Computed values

| crystal | system | method | remark | result |
|---|---|---|---|---|
| polar orthorhombic (Pca2_1) ZrO2, Sn on 3.12% of cation sites, uncompensated O vacancies on 3.12% of O sites | 0 GPa, one Zr31SnO62 quasirandom supercell, spatially uniform +P to −P switching, cross-plane oxygen motion through Pbcm | r2SCAN+rVV10 | not checked against measurements | polarisation switching barrier 116.9 meV per formula unit; energy difference between the reversed and initial states at fixed dopant positions 12.6 meV per formula unit; ½ΔP on switching, c-axis component 66.0 μC/cm² |
| the gas-phase dissociative ionization e⁻ + AlF3(CO) → AlF2(CO) + F⁺ + 2 e⁻ | - | PBE0-D3(BJ)//ωB97X-D3(BJ) | not checked against measurements | thermochemical threshold Eth(0 K) 23.91 eV |
| clean TiN(100) | reaction RuCp2 → C10H9Ru* + H* (by C-H scission, on the surface's metal atoms; RuCp2 = bis(cyclopentadienyl)ruthenium) at a full inhibitor layer of pyridine (bound by pyridine → C5H4N* + ½ H2; 4.5 per nm²), less one molecule per cell,, 1.78 nm² surface unit cell, gas-phase pressure of 10 Pa | transition-state theory on optB88-vdW//r2SCAN+rVV10 | not checked against measurements; a higher saddle may lie on the way; assumes that the H is carried off; from a constrained structure, not a true saddle; other bonds change too; the inhibitors move aside, over an unknown barrier; with estimated vibrations | log₁₀ of the net reaction rate per surface site (s⁻¹) at 150 °C, side reactions ignored -31.2; log₁₀ of the net reaction rate per surface site (s⁻¹) at 250 °C, side reactions ignored -25.2; log₁₀ of the net reaction rate per surface site (s⁻¹) at 350 °C, side reactions ignored -21.1 |
| methylated amorphous SiO2 (a model of SiOCH), with 2.8 Si-CH3 and 1.4 OH per nm² | reaction HCOOH → CH2O2(CH3)* (in which the surface's Si-C bond parts, with what it took from the surface in brackets), 1.45 nm² cell | r2SCAN+rVV10 | one patch of a glass that a learned potential made; the slab may have a lower form | length of the new O-Si bond in the product 1.62 angstrom; length of the new C-C bond in the product 1.50 Å |